Computed values

| Crystal | Space group | System | Method | Remark | Result |
|---|---|---|---|---|---|
| ScLuSi2O7 | C2 | -0.8% (010) biaxial strain | DFT-PBEsol | - | hole mass (harmonic mean over directions) 2.748 m_e; energy relative to the unstrained cell 1.411 meV/atom; mean in-plane stress, positive in tension -2.163 GPa |
| BaAlBO3F2 | P-62c | - | r²SCAN+D4 | doubtful: the differences between the cells may be largely numerical noise or rounding | hole mass (harmonic mean over directions) 4.463 m_e |
| zinc-blende beryllium monosulfide | - | - | DFT-PBE | - | hole mass (harmonic mean over directions) 0.467 m_e |
| Hf2ZrO6 | P-3m1 | - | DFT-PBEsol | - | hole mass (harmonic mean over directions) 0.707 m_e |
| TaLi5O5 | C2/m | - | DFT-PBEsol | doubtful | hole mass (harmonic mean over directions) 1.764 m_e |
| AlGaInP3 | Cc | - | DFT (LDA) | - | hole mass (harmonic mean over directions) 0.219 m_e |
| Na6AsPS4Se4 | P1 | +1% biaxial strain in (001), no Poisson relaxation | DFT-PBEsol | - | hole mass (harmonic mean over directions) 0.875 m_e; energy relative to the unstrained cell 0.325 meV/atom; mean in-plane stress, positive in tension 0.533 GPa |
| GeTi3O8 | R3m | +3.6% biaxial strain in the (0001) plane, other dimensions held | DFT-PBEsol | doubtful | hole mass (harmonic mean over directions) 1.573 m_e |
| ilmenite magnesium metastannate | - | -1% (0001) biaxial strain | DFT-PBEsol | - | hole mass (harmonic mean over directions) 1.727 m_e; energy relative to the unstrained cell 2.735 meV/atom; mean in-plane stress, positive in tension -3.613 GPa |
| CrLa2O6 | I-42m | -1.5% (001) biaxial strain | DFT-PBE | doubtful | hole mass (harmonic mean over directions) 2.528 m_e |
| Hf2YKO6 | Amm2 | - | LAK | - | hole mass (harmonic mean over directions) 1.614 m_e |
| Pb6SeTe5 | P2/m | [100]–[001] shear strain: +4.5% | DFT-PBEsol | doubtful: the gap is so narrow that the bands may be inverted | hole mass (harmonic mean over directions) 0.097 m_e |
| BST 50/50 | Amm2 | [010]–[001] shear strain: +3.6% | DFT-PBE | doubtful | hole mass (harmonic mean over directions) 1.232 m_e |
| SiO2 | P6422 | -2.4% biaxial strain in the (11-20) plane | DFT-PBE | doubtful | hole mass (harmonic mean over directions) 2.444 m_e |
| SnGeTi2O8 | P3 | at 1.5 gigapascals | PBEsol+U | doubtful | hole mass (harmonic mean over directions) 3.157 m_e |
| YSc3AlN5 | Cm | - | vdW-DF | - | hole mass (harmonic mean over directions) 0.430 m_e |